Computed values

r2SCAN gives Rb$_{2}$SF$_{6}$ in Fm$\bar{3}$m, #225 an energy of formation of -2.23 eV per atom.